PBEsol+DMFT gives the (010) surface of CsVSSe2 [P-1] (6.6 Å film) a computed band gap Eg of 0.00 eV.
DFT (LDA) gives HfZr2N [R-3m, no. 166] (remark: doubtful: it includes the strain energy of another functional's geometry) a heat of formation of -1.05 eV/atom.
DFT-r2SCAN gives a neutral Ba vacancy (site 2 of 2) in Ba3Ru2NiO9 [P-3m1] (30-atom cell) (remark: not the ground state) a total spin magnetic moment of the cell of 14 μ_B and a largest local spin magnetic moment μ_spin of 1.756 μ_B.
PET-OMat-S (machine-learned potential) predicts that a neutral Mg monovacancy (site 1 of 2) in Mg2HfTiN4 [P2/m, no. 10] (32-atom cell, from the pure elements) has an E_f of 4.95 eV.
rVV10 gives Ru2Cl5I [Amm2, no. 38] an electronic DOS in a window of about ±0.4 eV centered on the Fermi energy of 0.737 states/eV per atom.
DFT-r2SCAN gives SrSc2FeO6 [R-3, no. 148] an electronic DOS in a window of about ±0.4 eV centered on the Fermi energy of 0.276 states/eV per atom, a spin polarization P close to the Fermi level of 99.74 % and a largest local spin magnetic moment μ_spin of 3.425 μ_B.
SevenNet-0 (machine-learned potential) gives Ta2Te2Se [C2/m, no. 12] (remark: doubtful: it includes the strain energy of another functional's geometry) a heat of formation of -0.52 eV/atom.
DFT-r2SCAN predicts that Mn substituting for V in ScV2B6 [P6/mmm] (1 in 12) (remark: doubtful: the cells may be in different spin or electronic states, so their differences needn't come from the stated change) has an electronic DOS in a window of about ±0.4 eV centered on the Fermi energy of 0.239 states/eV per atom.
PET-OMat-S (machine-learned potential) gives V2IrC [P63/mmc, no. 194] an average volume per atom of 11.6 Å3/atom.
DFT-r2SCAN predicts that W2Co3Cu3 [R32, no. 155] has a heat of formation of 0.28 eV/atom.
PBEsol+DMFT predicts that TiVO4 [Pmma, no. 51] has a maximum PM-phase persistent d-shell moment of 0.934 μ_B, a largest instantaneous d-shell moment m_inst of 1.552 μ_B and a quasi-particle mass in units of the bare band mass of 4.935.
DFT (LDA) predicts that LiFeCl4 [I-4, no. 82] has a net magnetic moment μ of 0.83 Bohr magnetons per atom.
MS-B86bl predicts that CeIrSb(010) [Pnma, no. 62] (4.5 Å film) has an electron work function of 2.70 eV.
DFT-r2SCAN gives a neutral Mo vacancy (next to 2 Mo and 6 Nb) in Nb3Mo5 [Im-3m] (32-atom cell) an average outward breathing displacement of the defect's nearest neighbours of -0.036 Å and a max. displacement of host atoms of 0.048 Å.
DFT-HSE06 predicts that Mg2Cd2S3Se(010) [Cm, no. 8] (6.2 Å film) has a conduction band minimum below the vacuum level of 3.26 eV.
DFT-PBEsol gives Hf2TiRu4Al [Pmmm, no. 47] an electronic DOS in a window of about ±0.4 eV centered on the Fermi energy of 0.366 states/eV per atom, an isotropic shear modulus μ (Hill approximation) of 107.1 GPa, a Hill-averaged Young's modulus of 276.4 GPa, a frequency of the highest optical mode at Γ in the computed cell of 305.4 cm-1, a ΔE_mix vs. Pmmm Hf3Ru4Al and Pmmm Ti3Ru4Al of 18.51 meV per atom and a Poisson's ratio (Hill) of 0.290.
TPSS predicts that C49 TiSi2 [Cmcm] has an electronic DOS in a window of about ±0.4 eV centered on the Fermi energy of 0.287 states/eV per atom.
optB88-vdW predicts that Pt3Ni3Ge2Si4 [Pmm2, no. 25] has an electronic DOS in a window of about ±0.4 eV centered on the Fermi energy of 0.295 states/eV per atom.
DFT-PBEsol gives PtAu3 [Pmmm, no. 47] an electronic DOS in a window of about ±0.4 eV centered on the Fermi energy of 0.426 states/eV per atom.
DFT-r2SCAN predicts that a neutral La antisite on the Ru site in LaNiRuGe2 [I-4m2, no. 119] (25-atom cell) has an electronic DOS in a window of about ±0.4 eV centered on the Fermi energy of 0.502 states/eV per atom.
DFT-HSE06 gives LiSrP(11-20) [P63/mmc, no. 194] (4.3 Å film) a mean NN distance of 2.569 Å, a separation of the film's two opposite outermost atomic planes of 2.604 Å and a min. internuclear distance of 2.354 Å.
DFT-r2SCAN gives Sc3P2(010) [Pnma, no. 62] (5.6 Å film) a mean NN distance of 2.607 Å, a separation of the film's two opposite outermost atomic planes of 3.953 Å and a min. internuclear distance of 2.579 Å.
DFT-PBEsol gives MgY2Au(110) [P4/mmm, no. 123] (5.2 Å film) an electron work function of 3.67 eV.
DFT (LDA) gives an Al-for-Ge substitution (site 5 of 5) in GeC [P3m1, no. 156] (1 in 15) a computed widest gap in the density of states around EF of 1.770 eV and a computed energy gap between occupied and unoccupied states of 0.000 eV.